dangling bond of Si3≡Si• type near the Si(001)/HfO$_2$ interface, 0.7 Å into the Si from interface 2, the lower (001) face of Si against HfO2, total charge 0, reaction: Si• + H2S → Si-SH + H by LC-ωPBE (remark: one path at one site in one model; the released atom ends up bonded, not free; the reactants have a lower arrangement; not checked against measurements) → reaction energy (negative = exothermic) -0.63 eV
a regular Hf-O bond near the interface of monoclinic HfO2(001) on amorphous SiO2, 0.1 Å into the monoclinic HfO2 from interface 2, total charge 0, reaction: among the atoms of Hf-O + H2, a step that breaks Si-O and H-H and forms Si-H, Si-O and O-H by RPBE (remark: one path at one site in one model; not checked against measurements) → reaction energy (negative = exothermic) 1.39 eV
O vacancy near the SiO$_2$/Si(001) interface (model 3), 0.1 Å into the amorphous SiO2 from interface 1, total charge +1, reaction: Si-H-Si → Si-Si + H on a nearby anion by HISS (remark: one path at one site in one model; not checked against measurements) → reaction energy (negative = exothermic) 0.78 eV
dangling bond of N3≡Ga• type near the SiO$_2$ interface with both polar faces of Al$_{0.25}$Ga$_{0.75}$N, 0.6 Å into the Al0.25Ga0.75N from interface 1, the metal face, (0001), of Al0.25Ga0.75N against SiO2, total charge 0, reaction: among the atoms of Ga-H + H′2, a step that breaks Ga-H and H-H and forms Ga-O and H-H by r2SCAN+rVV10 (remark: one path at one site in one model; the H2 is bound to the site; the products have a lower arrangement; not checked against measurements) → reaction energy (negative = exothermic) 0.53 eV
dangling bond of N3≡Ga• type near the SiO$_2$ interface with both polar faces of GaN, 0.7 Å into the GaN from interface 1, the Ga face, (0001), of GaN against SiO2, total charge 0, reaction: among the atoms of Ga-H + NH3, a step that breaks Ga-H and N-H and forms Ga-N and H-H by r2SCAN+rVV10 (remark: one path at one site in one model; not checked against measurements) → reaction energy (negative = exothermic) 1.22 eV
O vacancy near the interface of amorphous Al$_2$O$_3$ on monolayer MoS$_2$, 6.2 Å into the amorphous Al2O3 from interface 1, total charge 0, reaction: the O vacancy + H2 → 2 H on its cations by HISS (remark: one path at one site in one model; may include a change elsewhere in the stack; not checked against measurements) → reaction energy (negative = exothermic) -3.02 eV
2Ga+1Al-backed N dangling-bond trap near Si$_3$N$_4$ on polar-face Al$_{0.25}$Ga$_{0.75}$N, 0.8 Å into the Al0.25Ga0.75N from interface 2, the N face, (000-1), of Al0.25Ga0.75N against Si3N4, total charge 0, reaction: N-H + H′2 → N-H′ + HH′ by DFT-HSE06 (remark: one path at one site in one model; not checked against measurements) → reaction energy (negative = exothermic) 0.00 eV
dangling bond on Si bonded to two C and one O, near the interface between SiO$_2$ and the underlying 3C-SiC(001), 0.8 Å into the 3C-SiC from interface 1, total charge 0, reaction: Si• + H2O → Si-OH + H by HISS (remark: one path at one site in one model; the bonds that change differ from those named; the products have a lower arrangement; not checked against measurements) → reaction energy (negative = exothermic) 1.64 eV
O-vacancy defect near the interface of an amorphous Hf$_{0.5}$Zr$_{0.5}$O$_2$ film on amorphous SiO$_2$, 0.3 Å into the amorphous Hf0.5Zr0.5O2 from interface 1, total charge +2, reaction: H in the O vacancy + H on a nearby anion → the vacancy + H2 by DFT-r2SCAN (remark: one path at one site in one model; may include a change elsewhere in the stack; not checked against measurements) → reaction energy (negative = exothermic) 0.33 eV
normal near-interfacial Ge-Ge bond in a nitrided-GeO$_2$-on-Ge structure ((001) orientation), 1.1 Å into the Ge from interface 2, total charge 0, reaction: among the atoms of Ge-Ge + NH3, a step that breaks Ge-N, Ge-Ge and N-H and forms Ge-H, Ge-H, Ge-O and Ge-N by r2SCAN+rVV10 (remark: one path at one site in one model; an end point may not be fully relaxed; the path dips below its start; not checked against measurements) → reaction energy (negative = exothermic) 0.74 eV
N vacancy close to the Al$_{0.25}$Ga$_{0.75}$N(0001)/Al$_2$O$_3$ interface, 6.1 Å into the Al0.25Ga0.75N from interface 2, the N face, (000-1), of Al0.25Ga0.75N against Al2O3, total charge +1, reaction: the N vacancy + H2 → 2 H on its cations by DFT-r2SCAN (remark: one path at one site in one model; the H2 is bound to the site; the start was held apart, and is no minimum; not checked against measurements) → reaction energy (negative = exothermic) -1.85 eV
a Si dangling bond (backed by three Si) near the interface of Al2O3 on Si(001), 0.5 Å into the Si from interface 2, the lower (001) face of Si against Al2O3, total charge 0, reaction: among the atoms of Si• + HCl, a step that breaks O-H by RPBE (remark: one path at one site in one model; the start was held apart, and is no minimum; the path dips below its end; the start differs between HSE06 and r2SCAN; not checked against measurements) → reaction energy (negative = exothermic) 0.34 eV
interfacial As dangling bond (two Ga and one As back-bond) in Al$_2$O$_3$ on As-terminated GaAs(001), 1.6 Å into the GaAs from interface 2, the lower As-terminated (001) face of GaAs against Al2O3, total charge 0, reaction: As-H + H2O → As-OH + H2 by DFT-HSE06 (remark: one path at one site in one model; an end point may not be fully relaxed; the path dips below its start; not checked against measurements) → reaction energy (negative = exothermic) 0.50 eV
a C dangling bond (backed by three Si) near the interface of Al2O3 on 4H-SiC(0001), 0.9 Å into the 4H-SiC from interface 2, the C face, (000-1), of 4H-SiC against Al2O3, total charge 0, reaction: C-H → bare C + H on a nearby anion by RPBE (remark: one path at one site in one model; the same calculation in HSE06 missed its lab check) → reaction energy (negative = exothermic) 2.81 eV
regular Si-N bond near the interface of Si$_3$N$_4$ on Si(001), 1.7 Å into the amorphous Si3N4 from interface 2, total charge 0, reaction: among the atoms of Si-N + H2, a step that breaks H-H and forms Si-H and N-H by RPBE (remark: one path at one site in one model; not checked against measurements) → reaction energy (negative = exothermic) 1.09 eV